Calculated properties

Task: estimate the revPBE result for a sheet of GeS (+2.4% biaxial strain in its plane).
Answer: electron affinity χ 3.06 eV

Task: estimate the r2SCAN result for an isolated sheet of V2Se3Te (biaxial in-plane strain ε = +1.2%) (remark: doubtful: the k-points may have missed a band edge, or a crossing of bands).
Answer: electron affinity χ 5.02 eV

Q: What does PBE give for a sheet of Ge2PBr?
A: The electron affinity χ is 4.34 eV.

Task: estimate the revPBE+D3(BJ) result for a sheet of AgP2BiSe6 (remark: doubtful).
Answer: electron affinity χ 4.18 eV

Q: What does r2SCAN give for an isolated sheet of GeBi2Se2Te2?
A: The electron affinity χ is 4.81 eV.

Task: estimate the LDA result for an isolated sheet of Ga6TeSe2S3 (uniaxial ε = +1.6% along the shortest lattice translation) (remark: doubtful).
Answer: electron affinity χ 4.61 eV

Q: What does HSE06@PBE give for a sheet of Zr2As2ClBr (remark: doubtful)?
A: The electron affinity χ is 3.58 eV.

Task: estimate the r2SCAN result for a sheet of PdTe2 (+1% biaxial strain in its plane).
Answer: electron affinity χ 3.92 eV

Task: estimate the revPBE+D3(BJ) result for an isolated sheet of BiSb5Se3Te6 (uniaxial ε = +0.75% along the shortest lattice translation).
Answer: electron affinity χ 4.26 eV

Q: What does HSE06 give for an isolated sheet of Sn3SSe3Te2 (remark: doubtful)?
A: The electron affinity χ is 5.42 eV.

Q: What does PBE give for an isolated sheet of InSbSeTe2 (remark: doubtful)?
A: The electron affinity χ is 4.84 eV.

Q: What does PBE give for a sheet of Sc2SSe2?
A: The electron affinity χ is 5.05 eV.